DFT results

We ran r2SCAN+rVV10 on HexSH adsorbed on bare RuO2(110) (non-dissociative adsorption, θ = 0.85 nm⁻²) (remark: this method missed its lab check; the slab's magnetism is unchecked; the slab's magnetism is probably much exaggerated; at best metastable, as a reacted form is lower in r2SCAN+rVV10) and found that its ΔE_ads (negative means binding) is -2.57 eV. When the gas-phase dissociative electron attachment e⁻ + SnH2(PMe3) → SnH2⁻ + PMe3 is calculated with CCSD(T)//ωB97X-D3(BJ) (remark: not checked against measurements), the thermochemical onset at 0 K is -0.02 eV. When the reaction Ta-O + NH3 → Ta-NH2 + H-O of one molecule with one Ta-O bond in a-Ta₂O₅ (attack on Ta bonded to 6 O, cleaving one typical 2.07 Å bond to O that links 3 Ta, at 106° and 106° to that bond) is calculated with rev-vdW-DF2 on r2SCAN+rVV10 geometries (remark: barely checked against measurements; a learned potential made the glass; other bonds change too; probably about 0.2 eV too low, to judge by coupled cluster on molecules; the search is unsure in glasses with a metal; the attacked bond doesn't fully break; a higher saddle may lie on the way), the transition-state energy relative to the gas-phase molecule and pristine glass is 1.91 eV. We ran PBEsol on HSE06 geometries on F substituting for O (F(O)) in ordered Hf₀.₅Zr₀.₅O₂ (Pc) (polar orthorhombic phase, Hf and Zr in alternate (001) planes, charge 0, spin 1/2, on the O site with 1 Hf and 2 Zr at a mean 2.11 Å, about C1 symmetry, nucleus: Zr with 6 O at 2.11 to 2.39 Å and 1 F at 2.20 Å, with the most spin) and found that its site spin magnetisation (Voronoi-cell integration) is 0.346 electrons. We ran r²SCAN on an O atom (bonded to 1 In, 1 Ga and 1 Zn; to 2 In and 1 Ga without the defect; 3.33 Å from the defect) at interstitial H (charge -1; as a hydroxyl; nearest metals Ga at 2.4 Å, In at 2.6 Å, Ga at 2.7 Å, Zn at 2.8 Å and In at 3.3 Å) in amorphous InGaZnO4 (remark: not checked against measurements; a learned potential made the glass; it may ionize in a larger cell; metals trap two of the electrons, and in HSE06 such forms are almost never as stable as charge +1; without the cell's charged background, about 0.2 eV higher per unit of positive charge; with the core hole its sign may differ) and found that its initial-state contribution to the O 1s binding energy shift from the average over O atoms in the defect-free film is 0.02 eV and its initial-state ΔBE(O 1s) vs. the same atom without the defect is -0.24 eV. When an O atom (bonded to 4 Hf at 2.05 to 2.69 Å; 2.1 Å from the defect's centre; 3.4 Å into the amorphous HfO2 from the electrode's outer plane) at an O vacancy (2.2 Å into the amorphous HfO2 from the electrode's outer plane) in a stack of Ru(0001)/a-HfO₂/Ru(0001) is calculated with LAK ΔSCF on r2SCAN geometries (remark: atoms' shifts narrowly missed their lab check; one small model of the interface; the stack has a lower, rebuilt form; includes a wider rearrangement of the stack; the oxide's binding energies are probably too high), the BE(O 1s) from the Fermi level after calibration against a single measured line is 530.20 eV. We ran HSE06 on an interstitial H atom paired with Fe substituting for Ga (Hᵢ–Fe(Ga)) in GaN (charge 0, spin 2, about Cs symmetry, nucleus: N with 3 Ga at 1.92 to 1.94 Å and 1 Fe at 1.94 Å, 1.94 Å from the atom with the most spin) and found that its principal component of A(¹⁴N) with the smallest absolute value is 1.52 MHz, its ¹⁴N HFC principal value Aii (second largest in magnitude) is 2.07 MHz, its largest-magnitude principal value of the ¹⁴N hyperfine tensor is 3.32 MHz and its core contribution to A_iso(¹⁴N) is -1.05 MHz. When aqueous [Fe(C3H4N2)(OH)(H2O)4]⁺ (octahedral, quintet, ligand bound by 1 ring N, protonated at ring N; ligand, in any protonation state: pyrazole) is calculated with B3LYP-D4/C-PCM with 12 explicit outer waters, the average Fe–N(ring) bond length is 2.172 angstrom, the mean Fe–O(hydroxido) bond length is 2.026 angstrom, the mean Fe–O(aqua) distance is 2.232 angstrom, the number of H-bonds donated by the solute to the outer waters is 10 and the hydrogen-bond number NHB (donor: outer waters, acceptor: solute) is 5. We ran LAK on r2SCAN geometries on an O atom (bonded to 3 In and 1 Zn at 2.00 to 2.26 Å) in amorphous mixed oxide of indium, gallium and zinc in the atomic proportions 2:1:1 (non-defective cell, melt-quench realization 3) (remark: such values missed their lab check; a learned potential made the glass) and found that its ¹⁷O quadrupolar coupling constant C_Q is 3.01 MHz. We ran HSE06 (relaxed in HSE06) on V_O in a-In-Zn-O (In:Zn = 1:3) (153-atom supercell, sample 7) (remark: a learned potential made the glass; not checked against measurements; corrected for the glass's own relaxation) and found that its minimax barrier for long-range diffusion starting at the lowest-energy site, charge state +2 is 1.27 eV. When Al substituting for Si (Al(Si)) in 4H-SiC (4H polytype, charge 0, spin 1/2, on the hexagonal site of Si, about C1 symmetry, nucleus: C with 3 Si at 1.85 to 1.86 Å and 1 Al at 1.99 Å, 3.23 Å from the atom with the most spin) is calculated with HSE06 (remark: the cell is far too small for this state; sensitive to the k-mesh), the carbon-13 contact hyperfine coupling is 6.27 MHz, the anisotropic ¹³C HFC A_aniso (A∥ = A_iso + 2A_aniso) is 8.64 MHz, the site spin magnetisation (Voronoi-cell integration) is 0.081 electrons, the s contribution to the site's PAW-sphere spin magnetisation is 0.002 electrons and the local p-channel spin population (PAW-sphere projection) is 0.048 electrons. We ran r²SCAN on an O atom (bonded to 2 In and 1 Zn at 2.06 to 2.13 Å) in amorphous mixed oxide of indium, gallium and zinc in the atomic proportions 2:2:1 (non-defective cell, melt-quench realization 3) (remark: such values missed their lab check; a learned potential made the glass) and found that its ¹⁷O quadrupolar coupling constant C_Q is 6.10 MHz and its asymmetry parameter η of the electric field gradient tensor is 0.29.